Relaxed structures from a DFT study of these cases:
- N on Si's site with added H near the interface of HfO2 on Si(001)
- N on Si's site near the interface of HfO2 on Si(001)

They can include metastable forms and reference structures, such as a clean host or a free molecule. Learned potentials proposed many of the starting structures, and made any amorphous part.

A periodic cell (H5Hf39NO90Si103), relaxed in r2SCAN:
238
Lattice="10.8885 0 0 0 10.8885 0 -0.3885 -0.5417 31.6355" pbc="T T T"
O 1.288 9.338 0.157
O 1.145 4.135 0.295
Si 7.609 8.393 0.4
Si 0.132 10.485 0.383
Si 5.335 10.722 0.424
Si 2.377 3.081 0.548
Si 10.834 5.196 0.645
Si 7.405 3.186 0.747
Si 5.797 4.986 0.716
Si 2.358 8.221 0.693
Si 1.195 1.319 1.674
Si 9.293 9.496 1.695
Si 6.487 1.35 1.854
Si 9.258 4.044 1.926
Si 3.936 4.128 1.93
Si 6.649 6.807 1.902
Si 3.885 9.519 1.876
Si 1.095 6.755 1.972
Si 7.966 -0.008 3.112
Si 10.677 2.611 3.138
Si 2.499 0.023 3.179
Si 5.228 8.136 3.229
Si 10.579 8.163 3.202
Si 5.165 2.675 3.289
Si 2.538 5.453 3.276
Si 7.997 5.481 3.301
Si 9.298 1.32 4.542
Si 1.133 4.027 4.527
Si 1.099 9.534 4.527
Si 6.608 9.531 4.527
Si 3.81 1.336 4.631
Si 6.569 4.079 4.584
Si 3.853 6.822 4.629
Si 9.323 6.821 4.657
Si 5.227 -0.026 5.916
Si 10.631 -0.026 5.928
Si 7.942 2.699 5.911
Si 10.696 5.409 5.925
Si 2.453 8.178 5.929
Si 7.922 8.183 5.949
Si 2.457 2.714 5.962
Si 5.203 5.431 5.962
Si 1.085 1.349 7.293
Si 6.568 1.346 7.292
Si 3.826 4.077 7.328
Si 9.299 4.068 7.267
Si 1.13 6.782 7.312
Si 6.559 6.819 7.297
Si 3.836 9.525 7.273
Si 9.276 9.52 7.326
Si 2.469 -0.004 8.62
Si 7.944 5.449 8.608
Si 5.176 8.166 8.647
Si 7.9 -0.014 8.688
Si 5.196 2.697 8.664
Si 10.626 2.715 8.655
Si 2.477 5.438 8.709
Si 10.634 8.136 8.663
Si 3.804 1.332 10.018
Si 9.27 1.36 10.025
Si 1.093 4.048 10.048
Si 6.576 4.108 9.965
Si 9.269 6.773 10.031
Si 1.127 9.518 9.98
Si 6.502 9.515 10.047
Si 3.837 6.835 10.05
Si 10.661 -0.016 11.334
Si 7.927 2.79 11.345
Si 5.251 5.465 11.349
Si 5.104 -0.03 11.424
Si 2.445 2.66 11.406
Si 10.635 5.421 11.407
Si 7.849 8.105 11.37
Si 2.476 8.221 11.398
Si 6.47 1.448 12.643
Si 9.239 9.514 12.599
Si 3.808 4.128 12.66
Si 1.132 6.821 12.704
Si 1.096 1.279 12.803
Si 9.267 4.081 12.803
Si 6.526 6.769 12.838
Si 3.772 9.526 12.904
Si 7.878 0.071 13.83
Si 10.537 8.114 13.95
Si 5.327 3.018 13.987
Si 10.665 2.702 14.119
Si 2.58 5.518 14.054
Si 7.886 5.382 14.214
Si 5.117 8.086 14.219
Si 2.376 -0.02 14.336
Si 6.513 9.692 15.18
Si 9.172 1.315 15.312
Si 1.425 3.92 15.311
Si 9.39 6.717 15.434
Si 0.985 9.322 15.418
Si 6.504 4.073 15.715
Si 3.871 6.662 15.75
N 2.793 2.93 15.88
Si 3.128 1.249 16.301
Si 7.998 8.379 16.416
Si 10.25 10.557 16.538
H 3.254 3.454 16.648
Si 0.375 5.7 16.636
Si 1.899 7.555 16.669
Si 5.339 0.148 16.784
Si 7.622 2.307 16.791
O 9.085 9.476 17.178
O 6.51 1.195 17.323
O 6.847 7.73 17.303
Si 5.088 5.137 17.379
O 2.382 1.089 17.755
O 4.942 9.938 17.945
O 10.532 0.357 17.998
H 8.321 2.867 17.973
O 4.16 3.995 18.08
O 0.009 5.287 18.142
H 1.999 7.96 18.09
O 5.894 5.828 18.628
Hf 6 8.007 19.11
Hf 1.061 1.26 19.345
Hf 9.252 10.184 19.315
O 7.776 8.916 19.413
O 3.927 7.914 19.573
O 1.655 10.141 19.593
O -0.207 2.78 19.659
Hf 3.692 10.057 19.663
O 8.13 0.873 19.851
O 4.408 1.114 19.913
Hf 10.201 4.794 19.928
O 8.678 6.126 19.862
O 6.108 3.026 20.099
Hf 4.074 3.265 20.1
O 10.178 8.709 20.292
O 2.564 4.614 20.467
Hf 6.941 4.966 20.489
O 8.611 3.742 20.635
O 5.527 9.739 20.583
O 10.565 0.357 20.738
Hf 6.305 0.934 20.757
O 6.598 7.139 20.822
O 2.182 2.03 20.863
O 4.902 5.077 21.057
Hf 3.383 6.615 21.126
Hf 8.487 7.824 21.201
Hf 9.301 1.977 21.341
O 0.403 5.236 21.519
Hf 0.907 9.528 21.485
O 1.573 7.609 21.592
O 2.993 10.116 21.625
O 7.711 9.852 21.865
O 7.417 1.923 22.175
O 4.083 2.9 22.235
Hf 1.759 3.78 22.219
O 4.46 7.684 22.32
O 9.186 6.286 22.437
O -0.134 2.778 22.5
O 6.971 4.903 22.519
O 5.34 0.481 22.624
Hf 3.317 0.886 22.7
Hf 5.781 9.083 22.715
O 10.191 8.664 22.815
O 3.092 5.429 22.925
Hf 0.21 6.709 22.996
Hf 5.067 4.499 23.213
O 1.064 -0.336 23.306
O 7.484 7.946 23.28
O 9.288 0.75 23.392
O 2.085 2.211 23.603
Hf 8.682 9.736 23.716
Hf 7.886 5.988 24.034
Hf 0.269 1.449 24.068
Hf 6.873 1.483 24.079
O 0.919 5.007 24.051
O 1.68 7.699 24.343
O 3.365 -0.25 24.449
O 6.062 3.233 24.398
O 6.741 10.349 24.408
O 5.769 5.978 24.513
O 5.036 8.583 24.731
O 9.99 6.63 24.845
Hf 2.671 5.967 24.936
O 3.712 4.203 25.078
O 8.601 4.396 25.219
Hf 1.711 9.568 25.229
O 0.306 2.837 25.521
O 5.193 1.326 25.575
O 8.914 9.593 25.706
O 0.806 0.397 25.797
O 8.06 1.492 25.769
Hf -0.314 4.778 25.76
O 7.702 7.013 25.867
Hf 4.842 10.266 25.857
Hf 5.722 7.247 26.082
Hf 4.43 2.968 26.401
O 1.467 5.628 26.543
O 3.707 6.822 26.477
Hf 9.468 7.751 26.569
O 0.402 8.704 26.72
Hf 7.847 3.27 26.844
O 3.116 9.484 26.756
O 5.98 4.16 26.903
O 6.281 9.192 27.039
Hf 8.06 -0.155 27.305
Hf 0.531 1.81 27.348
O 2.561 2.674 27.341
O 9.828 3.363 27.351
O 9.956 5.973 27.513
O 4.547 0.323 27.919
O 9.875 0.476 27.851
O 7.146 1.682 28.017
Hf 2.377 6.651 28.103
O 6.156 6.715 28.107
O 8.951 8.877 28.216
O 1.482 0.209 28.556
O 7.871 4.308 28.738
O 3.722 5.275 28.661
Hf -0.022 9.706 28.684
O 4.776 2.937 28.794
Hf 3.169 9.923 28.767
Hf 5.901 4.874 28.878
Hf 10.143 4.609 29.014
O 1.691 8.449 28.989
O 0.582 2.963 29.087
O 6.982 -0.464 29.195
Hf 2.555 3.609 29.151
O 1.253 5.354 29.191
O 4.425 8.441 29.242
Hf 6.399 8.465 29.158
Hf 5.682 1.147 29.268
O 7.48 7.362 30.518
O 10.21 10.252 30.499
O 4.439 -0.024 30.636
O 2.778 2.45 30.769
O 5.368 4.876 30.796
H 7.24 2.297 30.907
O 9.772 5.126 30.898
H 2.633 6.99 31.188
O 6.071 9.033 31.616

A periodic cell (H5Hf39NO90Si103, charge -2), relaxed in r2SCAN:
238
Lattice="10.8885 0 0 0 10.8885 0 -0.3885 -0.5417 31.6355" pbc="T T T"
O 1.305 9.331 0.15
O 1.157 4.135 0.292
Si 7.625 8.395 0.395
Si 0.147 10.475 0.379
Si 5.365 10.738 0.432
Si 2.383 3.074 0.551
Si 10.842 5.192 0.645
Si 7.421 3.181 0.749
Si 5.812 4.981 0.713
Si 2.378 8.219 0.693
Si 1.207 1.31 1.677
Si 9.311 9.487 1.697
Si 6.515 1.348 1.872
Si 9.274 4.038 1.932
Si 3.952 4.115 1.928
Si 6.665 6.802 1.899
Si 3.908 9.52 1.872
Si 1.113 6.749 1.97
Si 7.989 -0.02 3.125
Si 10.69 2.601 3.147
Si 2.517 0.015 3.184
Si 5.244 8.129 3.232
Si 10.598 8.152 3.208
Si 5.182 2.668 3.298
Si 2.553 5.441 3.279
Si 8.01 5.474 3.307
Si 1.152 4.014 4.537
Si 1.118 9.522 4.534
Si 6.626 9.518 4.538
Si 3.832 1.325 4.641
Si 9.319 1.307 4.557
Si 6.585 4.069 4.596
Si 3.87 6.809 4.634
Si 9.341 6.809 4.665
Si 5.243 -0.042 5.932
Si 10.653 -0.04 5.943
Si 7.956 2.683 5.925
Si 10.711 5.394 5.937
Si 2.47 8.164 5.939
Si 2.475 2.697 5.974
Si 5.217 5.418 5.977
Si 7.938 8.168 5.963
Si 1.111 1.327 7.311
Si 6.584 1.329 7.313
Si 9.318 4.048 7.281
Si 3.841 4.06 7.346
Si 1.148 6.766 7.326
Si 6.577 6.801 7.314
Si 3.855 9.503 7.29
Si 9.295 9.506 7.34
Si 2.493 -0.029 8.645
Si 7.955 5.42 8.626
Si 7.922 -0.032 8.709
Si 5.207 2.677 8.687
Si 10.649 2.691 8.669
Si 2.491 5.425 8.731
Si 5.186 8.137 8.671
Si 10.65 8.12 8.681
Si 9.292 1.351 10.045
Si 6.589 4.088 9.988
Si 9.284 6.749 10.042
Si 1.15 9.489 10.011
Si 3.817 1.308 10.051
Si 1.111 4.024 10.066
Si 3.864 6.798 10.089
Si 6.514 9.495 10.061
Si 10.69 -0.026 11.352
Si 2.477 2.666 11.439
Si 7.911 2.735 11.366
Si 5.224 5.385 11.4
Si 10.641 5.392 11.425
Si 7.852 8.069 11.378
Si 2.494 8.181 11.441
Si 5.151 -0.035 11.454
Si 9.261 9.48 12.586
Si 6.446 1.487 12.7
Si 1.175 6.737 12.746
Si 1.127 1.279 12.825
Si 3.919 3.983 12.768
Si 9.24 4.065 12.8
Si 6.526 6.721 12.84
Si 3.795 9.524 12.922
Si 7.871 0.043 13.781
Si 10.569 8.087 13.934
Si 10.638 2.69 14.107
Si 2.602 5.362 14.101
Si 7.845 5.331 14.25
Si 5.116 8.044 14.221
Si 5.007 2.544 14.293
Si 2.452 0.025 14.371
Si 6.512 9.675 15.153
Si 9.144 1.295 15.274
Si 1.304 3.89 15.417
Si 9.354 6.729 15.396
Si 1.013 9.333 15.375
Si 6.412 3.97 15.627
Si 3.858 6.61 15.745
Si 3.206 1.243 16.364
N 2.305 2.801 16.368
Si 8.01 8.395 16.391
Si 10.27 10.568 16.479
Si 0.308 5.743 16.605
Si 1.886 7.548 16.63
Si 5.366 0.125 16.776
Si 7.606 2.306 16.759
H 2.78 3.356 17.095
O 9.108 9.494 17.165
O 6.548 1.153 17.34
Si 5.106 5.088 17.346
O 6.911 7.737 17.337
O 10.585 0.388 17.938
H 8.354 2.843 17.926
O 2.685 0.82 17.956
O 5.051 9.905 17.985
O 4.167 3.984 18.119
O -0.009 5.373 18.146
H 1.975 7.946 18.057
O 5.888 5.829 18.608
Hf 5.973 8.066 19.071
Hf 1.079 1.264 19.295
Hf 9.277 10.202 19.253
O 7.763 8.986 19.43
O -0.178 2.812 19.643
O 3.896 7.955 19.559
O 1.601 10.12 19.588
Hf 3.65 10.155 19.559
O 8.168 0.886 19.832
Hf 10.209 4.826 19.9
O 8.68 6.173 19.872
O 4.441 1.146 20.022
O 6.126 3.061 20.104
Hf 4.104 3.286 20.085
O 10.162 8.738 20.277
Hf 6.926 5.004 20.437
O 2.563 4.634 20.46
O 8.612 3.776 20.586
O 5.481 9.763 20.581
O 10.587 0.395 20.704
Hf 6.346 0.888 20.761
O 2.186 2.042 20.84
O 6.576 7.191 20.8
O 4.897 5.113 21.047
Hf 3.371 6.644 21.077
Hf 8.468 7.848 21.166
Hf 9.315 2.018 21.282
O 0.396 5.253 21.512
Hf 0.899 9.545 21.463
O 1.555 7.625 21.585
O 2.969 10.161 21.578
O 7.636 9.931 21.886
O 7.444 1.944 22.148
O 4.071 2.945 22.241
Hf 1.763 3.795 22.193
O 4.43 7.692 22.312
O 9.177 6.314 22.434
O -0.137 2.791 22.49
O 6.965 4.955 22.488
O 5.359 0.519 22.641
Hf 3.341 0.93 22.623
Hf 5.741 9.094 22.681
O 10.15 8.68 22.793
O 3.085 5.445 22.916
Hf 0.196 6.728 22.977
Hf 5.072 4.53 23.185
O 1.027 -0.355 23.316
O 7.456 7.974 23.258
O 9.277 0.758 23.402
O 2.081 2.2 23.571
Hf 8.652 9.751 23.7
Hf 0.264 1.453 24.043
Hf 6.877 1.51 24.038
O 0.908 5.023 24.041
Hf 7.87 6.016 24.009
O 1.671 7.71 24.336
O 3.367 -0.24 24.403
O 6.109 3.271 24.354
O 5.751 5.999 24.507
O 6.712 10.382 24.455
O 5.019 8.593 24.717
O 9.983 6.648 24.837
Hf 2.663 5.973 24.91
O 3.706 4.209 25.077
O 8.588 4.425 25.205
Hf 1.715 9.594 25.185
O 5.163 1.381 25.547
O 0.289 2.846 25.501
Hf 10.56 4.791 25.74
O 8.905 9.61 25.692
O 0.817 0.418 25.791
O 8.048 1.514 25.76
Hf 4.856 10.303 25.805
O 7.685 7.039 25.854
Hf 5.703 7.27 26.072
Hf 4.393 2.98 26.417
O 1.453 5.625 26.526
O 3.69 6.827 26.471
Hf 9.459 7.768 26.548
O 0.391 8.722 26.705
O 3.125 9.5 26.722
Hf 7.821 3.289 26.81
O 5.955 4.173 26.893
O 6.268 9.213 27.032
Hf 8.042 -0.134 27.277
Hf 0.508 1.823 27.328
O 2.528 2.691 27.346
O 9.805 3.374 27.332
O 9.944 5.989 27.502
O 9.862 0.483 27.838
O 4.539 0.356 27.896
O 7.137 1.707 28.005
Hf 2.345 6.646 28.079
O 6.132 6.734 28.104
O 8.936 8.887 28.203
O 1.473 0.217 28.541
O 7.855 4.332 28.721
O 3.694 5.285 28.667
Hf -0.03 9.715 28.66
Hf 3.164 9.929 28.707
O 4.755 2.954 28.788
Hf 5.881 4.889 28.867
Hf 10.107 4.615 28.999
O 1.693 8.451 28.959
O 0.548 2.969 29.081
Hf 6.412 8.489 29.149
O 6.983 -0.439 29.177
Hf 2.519 3.618 29.158
O 1.224 5.359 29.182
Hf 5.672 1.164 29.258
O 4.444 8.501 29.259
O 7.49 7.372 30.507
O 10.223 10.237 30.492
O 4.486 0.026 30.659
O 2.763 2.445 30.758
O 5.38 4.872 30.791
H 7.251 2.29 30.909
O 9.77 5.112 30.897
H 2.649 6.99 31.183
O 6.098 9.046 31.615

A periodic cell (H5Hf39NO90Si103, charge -1, net moment 1 μB), relaxed in r2SCAN:
238
Lattice="10.8885 0 0 0 10.8885 0 -0.3885 -0.5417 31.6355" pbc="T T T"
O 1.299 9.334 0.151
O 1.156 4.134 0.289
Si 7.62 8.391 0.392
Si 0.142 10.479 0.38
Si 5.351 10.726 0.422
Si 2.384 3.075 0.545
Si 10.843 5.192 0.644
Si 7.418 3.182 0.74
Si 5.808 4.981 0.713
Si 2.372 8.218 0.688
Si 1.207 1.312 1.673
Si 9.305 9.488 1.691
Si 6.507 1.346 1.853
Si 9.271 4.037 1.925
Si 3.948 4.118 1.925
Si 6.663 6.801 1.897
Si 3.901 9.515 1.87
Si 1.111 6.749 1.967
Si 7.982 -0.017 3.113
Si 10.69 2.603 3.14
Si 2.514 0.016 3.178
Si 5.242 8.129 3.227
Si 10.595 8.154 3.2
Si 5.182 2.667 3.286
Si 2.551 5.444 3.273
Si 8.01 5.474 3.3
Si 9.315 1.308 4.545
Si 1.15 4.017 4.528
Si 1.115 9.524 4.526
Si 6.624 9.521 4.528
Si 3.832 1.326 4.629
Si 6.584 4.069 4.585
Si 3.869 6.811 4.628
Si 9.34 6.811 4.656
Si 5.243 -0.038 5.92
Si 10.65 -0.038 5.931
Si 7.956 2.686 5.913
Si 10.711 5.398 5.927
Si 2.469 8.167 5.929
Si 7.938 8.172 5.95
Si 2.477 2.701 5.96
Si 5.218 5.419 5.965
Si 1.113 1.333 7.292
Si 6.584 1.332 7.299
Si 3.841 4.064 7.333
Si 9.318 4.053 7.268
Si 1.147 6.769 7.315
Si 6.578 6.805 7.298
Si 3.855 9.509 7.276
Si 9.294 9.508 7.328
Si 2.491 -0.023 8.628
Si 10.656 2.698 8.648
Si 7.957 5.429 8.611
Si 7.921 -0.029 8.694
Si 5.21 2.682 8.671
Si 2.492 5.428 8.717
Si 5.19 8.145 8.652
Si 10.65 8.123 8.669
Si 3.82 1.312 10.03
Si 9.304 1.351 10.018
Si 6.591 4.094 9.971
Si 9.285 6.754 10.033
Si 1.149 9.497 9.993
Si 6.518 9.495 10.048
Si 1.111 4.03 10.052
Si 3.862 6.813 10.065
Si 10.686 -0.028 11.338
Si 7.948 2.759 11.33
Si 5.138 -0.043 11.432
Si 2.467 2.653 11.418
Si 5.241 5.417 11.371
Si 10.647 5.401 11.413
Si 7.857 8.076 11.37
Si 2.496 8.195 11.418
Si 6.512 1.447 12.624
Si 9.265 9.482 12.586
Si 3.87 4.046 12.705
Si 1.17 6.766 12.723
Si 1.116 1.275 12.812
Si 9.258 4.07 12.798
Si 6.528 6.737 12.838
Si 3.79 9.522 12.915
Si 7.891 0.037 13.799
Si 10.569 8.091 13.937
Si 10.652 2.692 14.109
Si 5.244 2.777 14.093
Si 2.593 5.416 14.082
Si 7.872 5.355 14.233
Si 5.12 8.058 14.221
Si 2.411 -0.004 14.357
Si 6.514 9.684 15.163
Si 9.163 1.297 15.286
Si 1.347 3.904 15.377
Si 9.372 6.729 15.411
Si 1.002 9.32 15.4
Si 6.478 4.024 15.683
Si 3.864 6.625 15.745
N 2.509 2.857 16.185
Si 3.14 1.224 16.376
Si 8.005 8.39 16.403
Si 10.264 10.562 16.509
Si 0.327 5.721 16.623
Si 1.892 7.54 16.648
Si 5.367 0.147 16.777
Si 7.633 2.306 16.778
H 2.976 3.398 16.933
O 9.1 9.486 17.174
O 6.545 1.176 17.335
O 6.883 7.737 17.324
Si 5.092 5.109 17.364
O 2.57 0.859 17.904
H 8.369 2.843 17.949
O 10.562 0.38 17.966
O 5.002 9.927 17.956
O 4.158 3.991 18.113
H 1.99 7.945 18.072
O -0.013 5.339 18.151
O 5.882 5.834 18.616
Hf 5.973 8.05 19.086
Hf 1.053 1.255 19.35
Hf 9.261 10.195 19.283
O 7.758 8.965 19.424
O 3.899 7.949 19.563
O 1.603 10.114 19.608
Hf 3.65 10.127 19.592
O -0.192 2.801 19.651
O 8.149 0.883 19.848
Hf 10.198 4.815 19.92
O 8.671 6.155 19.875
O 4.427 1.141 19.964
O 6.116 3.051 20.106
Hf 4.089 3.28 20.103
O 10.154 8.731 20.297
O 2.556 4.624 20.47
Hf 6.925 4.991 20.464
O 8.607 3.763 20.616
O 5.486 9.76 20.571
O 10.569 0.382 20.729
Hf 6.32 0.904 20.762
O 6.573 7.173 20.804
O 2.18 2.03 20.862
O 4.892 5.102 21.055
Hf 3.372 6.638 21.099
Hf 8.46 7.842 21.185
Hf 9.295 2.001 21.323
O 0.391 5.251 21.52
Hf 0.899 9.534 21.485
O 1.557 7.618 21.594
O 2.98 10.146 21.594
O 7.647 9.905 21.88
O 7.419 1.937 22.168
O 4.072 2.927 22.245
Hf 1.756 3.797 22.214
O 4.435 7.695 22.316
O 9.173 6.312 22.438
O -0.141 2.792 22.497
O 6.961 4.937 22.504
O 5.337 0.503 22.634
Hf 3.316 0.91 22.667
Hf 5.744 9.1 22.701
O 10.165 8.683 22.817
O 3.083 5.446 22.922
Hf 0.194 6.725 22.991
Hf 5.062 4.523 23.202
O 1.053 -0.331 23.31
O 7.458 7.968 23.265
O 9.281 0.756 23.389
O 2.077 2.216 23.594
Hf 8.653 9.751 23.71
O 0.909 5.023 24.048
Hf 7.871 6.01 24.023
Hf 0.261 1.458 24.057
Hf 6.858 1.505 24.063
O 1.669 7.714 24.341
O 3.363 -0.242 24.429
O 6.077 3.263 24.384
O 6.713 10.373 24.44
O 5.755 5.996 24.512
O 5.019 8.592 24.727
O 9.981 6.644 24.844
Hf 2.661 5.981 24.925
O 3.703 4.217 25.079
O 8.589 4.418 25.213
Hf 1.709 9.588 25.211
O 0.291 2.849 25.513
O 5.166 1.361 25.561
O 8.903 9.61 25.699
O 0.804 0.414 25.795
O 8.047 1.511 25.761
Hf 10.562 4.792 25.753
Hf 4.844 10.291 25.835
O 7.689 7.036 25.859
Hf 5.707 7.265 26.08
Hf 4.408 2.985 26.409
O 1.455 5.637 26.536
O 3.694 6.832 26.476
Hf 9.459 7.767 26.559
O 0.391 8.72 26.714
O 3.115 9.499 26.743
Hf 7.83 3.286 26.827
O 5.965 4.176 26.899
O 6.269 9.207 27.038
Hf 8.047 -0.139 27.293
Hf 0.515 1.824 27.339
O 2.54 2.691 27.343
O 9.812 3.375 27.342
O 9.944 5.989 27.509
O 9.863 0.488 27.846
O 4.54 0.344 27.91
O 7.136 1.699 28.009
Hf 2.359 6.656 28.095
O 6.142 6.731 28.106
O 8.939 8.89 28.209
O 1.474 0.22 28.548
O 7.86 4.325 28.731
O 3.705 5.286 28.665
Hf -0.029 9.718 28.671
Hf 3.164 9.933 28.743
O 4.763 2.951 28.788
Hf 5.889 4.888 28.873
Hf 10.12 4.618 29.008
O 1.687 8.458 28.975
O 0.561 2.973 29.085
O 6.978 -0.446 29.187
Hf 2.534 3.62 29.155
O 1.234 5.363 29.186
O 4.428 8.47 29.247
Hf 6.4 8.482 29.156
Hf 5.673 1.162 29.264
O 7.487 7.365 30.506
O 10.218 10.247 30.496
O 4.456 -0.003 30.642
O 2.772 2.445 30.758
O 5.372 4.877 30.793
H 7.251 2.296 30.899
O 9.771 5.12 30.9
H 2.642 6.989 31.178
O 6.085 9.035 31.605

A periodic cell (H5Hf39NO90Si103, charge -3, net moment 1 μB), relaxed in r2SCAN:
238
Lattice="10.8885 0 0 0 10.8885 0 -0.3885 -0.5417 31.6355" pbc="T T T"
O 6.426 9.537 0.002
O 1.294 9.353 0.168
O 1.122 4.131 0.303
Si 7.605 8.386 0.42
Si 0.129 10.493 0.392
Si 5.314 10.694 0.45
Si 2.358 3.082 0.569
Si 7.4 3.212 0.744
Si 5.798 5.027 0.732
Si 10.827 5.208 0.662
Si 2.354 8.231 0.718
Si 1.182 1.328 1.692
Si 9.287 9.508 1.7
Si 6.478 1.364 1.837
Si 9.246 4.065 1.94
Si 3.927 4.152 1.923
Si 6.656 6.82 1.943
Si 3.872 9.523 1.913
Si 1.088 6.767 1.989
Si 7.962 0.015 3.106
Si 10.668 2.629 3.144
Si 2.489 0.042 3.193
Si 10.573 8.181 3.211
Si 5.162 2.695 3.275
Si 2.541 5.471 3.284
Si 8.004 5.498 3.327
Si 5.229 8.151 3.253
Si 9.292 1.34 4.546
Si 1.132 4.045 4.528
Si 1.094 9.553 4.536
Si 6.609 9.56 4.532
Si 3.81 1.36 4.626
Si 6.566 4.092 4.586
Si 3.851 6.838 4.645
Si 9.326 6.845 4.674
Si 5.223 0.005 5.905
Si 10.63 0 5.923
Si 2.457 2.729 5.947
Si 7.943 2.719 5.906
Si 10.702 5.432 5.918
Si 2.455 8.202 5.926
Si 7.921 8.211 5.941
Si 5.205 5.449 5.957
Si 1.091 1.372 7.286
Si 6.564 1.373 7.281
Si 3.824 4.092 7.307
Si 9.305 4.093 7.257
Si 1.134 6.806 7.302
Si 6.563 6.844 7.287
Si 9.277 9.548 7.313
Si 3.841 9.553 7.264
Si 2.477 0.02 8.605
Si 5.194 2.728 8.638
Si 10.634 2.742 8.632
Si 7.953 5.48 8.586
Si 5.178 8.19 8.622
Si 10.633 8.162 8.635
Si 7.905 0.019 8.652
Si 2.483 5.457 8.671
Si 6.574 4.149 9.929
Si 3.808 1.365 9.997
Si 9.264 1.4 9.988
Si 1.097 4.088 10.02
Si 3.848 6.837 10.007
Si 9.279 6.806 10.014
Si 1.123 9.539 9.959
Si 6.521 9.543 10.008
Si 10.643 0.017 11.283
Si 7.911 2.813 11.295
Si 5.24 5.484 11.321
Si 7.862 8.141 11.344
Si 2.464 8.19 11.338
Si 5.145 0.01 11.369
Si 2.458 2.72 11.371
Si 10.643 5.459 11.388
Si 6.487 1.506 12.603
Si 3.871 4.13 12.644
Si 9.256 9.543 12.59
Si 1.069 1.336 12.72
Si 9.242 4.124 12.745
Si 1.155 6.819 12.727
Si 6.533 6.804 12.798
Si 3.795 9.508 12.758
Si 7.881 0.117 13.79
Si 10.583 8.179 13.965
Si 2.431 -0.011 14.111
Si 5.167 2.811 14.075
Si 10.631 2.762 14.063
Si 2.61 5.477 14.065
Si 7.9 5.444 14.188
Si 5.119 8.133 14.161
Si 6.475 9.776 15.142
Si 9.161 1.372 15.29
Si 1.357 3.945 15.332
Si 3.612 1.597 15.392
Si 9.368 6.805 15.45
Si 1.048 9.433 15.417
Si 6.49 4.115 15.593
Si 3.894 6.715 15.713
N 2.435 2.744 16.009
Si 7.971 8.511 16.401
Si 10.284 -0.225 16.546
Si 1.907 7.594 16.639
Si 5.233 0.303 16.676
Si 7.58 2.386 16.734
Si 0.346 5.738 16.651
H 2.488 2.74 17.048
O 9.09 9.59 17.173
O 6.429 1.302 17.262
Si 5.19 5.234 17.307
O 6.763 7.988 17.312
H 8.279 2.903 17.94
O 4.649 10.283 17.898
O 10.615 0.42 18.025
O 4.242 4.184 18.064
H 2.029 7.999 18.062
O 0.007 5.295 18.169
O 2.596 2.185 18.602
O 6.063 5.884 18.573
Hf 6.072 7.98 19.19
Hf 9.28 10.221 19.333
O 7.858 8.877 19.448
Hf 1.093 1.358 19.452
O 3.98 7.913 19.562
O 1.694 10.237 19.568
Hf 3.706 10.024 19.711
O 10.62 2.779 19.81
Hf 3.921 3.205 19.846
O 8.103 0.873 19.877
O 8.685 6.123 19.874
Hf 10.193 4.792 19.954
O 6.017 2.991 20.062
O 10.243 8.698 20.236
O 4.283 1.065 20.284
O 2.517 4.515 20.495
Hf 6.91 4.953 20.467
O 5.596 9.737 20.548
O 8.565 3.74 20.644
O 10.475 0.299 20.843
Hf 6.28 1.021 20.79
O 6.655 7.132 20.898
O 4.891 5.144 21.017
Hf 3.385 6.607 21.119
O 1.945 1.837 21.226
Hf 8.577 7.808 21.209
Hf 9.3 1.982 21.393
O 0.417 5.191 21.548
Hf 0.896 9.531 21.481
O 1.553 7.589 21.57
O 2.945 10.041 21.686
O 7.779 9.783 21.889
O 7.401 1.954 22.213
O 3.981 2.962 22.191
Hf 1.779 3.719 22.283
O 4.467 7.703 22.29
O 9.199 6.207 22.449
O 6.946 4.848 22.523
Hf 3.343 0.918 22.598
O -0.172 2.785 22.626
O 5.376 0.456 22.666
Hf 5.85 9.051 22.696
O 10.17 8.573 22.75
O 3.076 5.488 22.911
Hf 0.227 6.661 22.986
Hf 5.014 4.504 23.133
O 7.52 7.896 23.33
O 0.93 10.448 23.393
O 9.237 0.764 23.478
O 2.146 2.13 23.741
Hf 8.736 9.71 23.726
Hf 7.887 5.937 24.029
Hf 0.292 1.422 24.108
Hf 6.899 1.421 24.111
O 0.938 4.976 24.088
O 1.666 7.688 24.339
O 5.861 3.119 24.367
O 6.81 10.296 24.376
O 3.353 -0.295 24.452
O 5.786 5.913 24.53
O 5.08 8.539 24.72
Hf 2.662 5.992 24.941
O 10.002 6.586 24.858
O 3.668 4.232 24.978
Hf 1.708 9.561 25.219
O 8.585 4.341 25.27
O 5.296 1.202 25.635
O 0.32 2.813 25.572
O 8.925 9.551 25.729
O 0.832 0.379 25.85
O 8.047 1.46 25.837
Hf -0.31 4.751 25.783
O 7.726 6.95 25.89
Hf 4.804 10.192 25.857
Hf 5.755 7.202 26.079
Hf 4.461 2.937 26.165
O 3.733 6.803 26.482
O 1.483 5.629 26.568
Hf 9.485 7.718 26.577
O 0.409 8.675 26.734
O 3.109 9.451 26.788
Hf 7.873 3.218 26.936
O 5.94 4.008 26.95
O 6.282 9.138 27.052
Hf 8.063 -0.203 27.346
O 2.685 2.639 27.327
Hf 0.56 1.775 27.378
O 9.855 3.332 27.412
O 9.984 5.941 27.54
O 9.891 0.448 27.864
O 4.559 0.285 27.967
O 7.197 1.627 28.113
Hf 2.434 6.638 28.126
O 6.17 6.648 28.104
O 8.978 8.839 28.231
O 1.5 0.18 28.585
O 3.77 5.232 28.655
Hf -0.009 9.671 28.693
O 7.868 4.277 28.769
Hf 3.179 9.898 28.802
Hf 5.901 4.814 28.933
Hf 10.242 4.596 29.041
O 1.687 8.417 29.011
O 0.669 2.944 29.083
O 4.846 2.907 29.102
Hf 2.659 3.55 29.147
O 1.32 5.33 29.216
O 4.383 8.341 29.218
Hf 6.367 8.396 29.162
O 6.991 10.336 29.224
Hf 5.698 1.092 29.32
O 7.481 7.356 30.536
O 10.215 10.245 30.501
O 4.403 -0.106 30.638
O 2.748 2.405 30.795
O 5.394 5.018 30.839
H 7.284 2.329 30.916
O 9.794 5.137 30.896
H 2.636 7.004 31.214
